crystal, space group, system, method, remark, result
ZrV4N5, Immm, +1.2% uniaxial strain along [100], DFT-PBEsol, doubtful, strain energy per atom 1.616 meV per atom
In2GaSb3, Cc, +1% biaxial strain in the (010) plane, DFT-r2SCAN, -, strain energy per atom 1.781 meV per atom; average in-plane stress (tensile positive) 0.842 GPa
BaFe2Al9, P6/mmm, -1% biaxial strain in the (0001) plane, DFT-PBE, -, strain energy per atom 1.747 meV per atom; average in-plane stress (tensile positive) -1.574 GPa
δ′-Ti2N, I41/amd, +1.5% biaxial strain in the (001) plane, GFN1-xTB (tight binding), -, strain energy per atom 3.336 meV per atom; average in-plane stress (tensile positive) 2.794 GPa
Mg3Zn5O8, Pm, +2% biaxial strain in the (001) plane, DFT-PBE, -, strain energy per atom 4.312 meV per atom; average in-plane stress (tensile positive) 2.849 GPa
RuNiGeSi, P2_1, -1% uniaxial strain along [010], DFT-PBE, -, strain energy per atom 0.703 meV per atom; uniaxial normal stress (compression negative) -1.797 GPa
TaNbP2, Pc, +0.75% biaxial strain in the (001) plane, DFT-PBEsol, -, strain energy per atom 2.178 meV per atom; average in-plane stress (tensile positive) 3.132 GPa
ZrSnTe4, -, "2D form, +1.6% biaxial strain in its plane", PET-OMat-S (machine-learned potential), -, strain energy per atom 3.404 meV per atom; average in-plane stress (tensile positive) 0.675 N/m
2H-Ge, -, +1.2% shear strain between [11-20] and [0001], AM05, -, strain energy per atom 0.431 meV per atom; shear stress σs 0.466 GPa
CoCuAl3, I4mm, -2% biaxial strain in the (001) plane, DFT-PBE, doubtful, strain energy per atom 4.269 meV per atom
SrAuBi, P6_3/mmc, -0.5% biaxial strain in the (10-10) plane, DFT-PBE, -, strain energy per atom 0.382 meV per atom; average in-plane stress (tensile positive) -0.343 GPa
chalcopyrite CuInSe2, I-42d, +1.5% shear strain between [100] and [001], PET-OMat-S (machine-learned potential), -, strain energy per atom 0.520 meV per atom; shear stress σs 0.439 GPa
MoMn3O8, P2/m, "+2% biaxial strain in the (001) plane, other dimensions held", SevenNet-l3i5 (machine-learned potential), -, strain energy per atom 9.123 meV per atom; average in-plane stress (tensile positive) 6.508 GPa
HfZrO4, P-4m2, -2% biaxial strain in the (001) plane, DFT-r2SCAN, -, strain energy per atom 17.94 meV per atom; average in-plane stress (tensile positive) -12.89 GPa
m-HfO2, -, +1.2% biaxial strain in the (001) plane, PET-MAD-S 1.6 (machine-learned potential), -, strain energy per atom 4.295 meV per atom; average in-plane stress (tensile positive) 4.916 GPa
GeSb2SeTe3, -, "sheet, +2.4% uniaxial strain in its plane, at right angles to a shortest lattice vector", MACE-MPA-0 (machine-learned potential), -, "strain energy per atom 2.064 meV per atom; σ2D (uniaxial, tensile positive) 1.238 N/m"